We ran r²SCAN on HSE06 geometries on Ga on Ti's site next to Ga on Ti's site in rutile TiO2 (P42/mnm) (charge -1, spin 1/2, about C2 symmetry, nucleus: Ti with 6 O at 1.92 to 2.01 Å, 4.53 Å from the atom with the most spin, mean of 2 alike) (remark: this charge is never the stable one) and found that its e²qQ/h of ⁴⁷Ti is -19.9 MHz and its site spin magnetisation (Voronoi-cell integration) is 0.000 electrons.